SiO$_{2}$(101) (α-cristobalite, 4.9 single silanols/nm²), band of the Si-O stretch of OH bonded to Si (mixed with the motion of the slab's own bonds; the lower in wavenumber of 2 such; 2 modes per cell) at the reacting site after the step O-H* + Si(nPr)(OMe)3 → O-Si(nPr)(OMe)2* + MeOH, supercell cross-section 1.6 nm² | rev-vdW-DF2 (remark: not checked against measurements; the product may have lower forms) | IR intensity per cell with the field normal to the surface 68 km/mol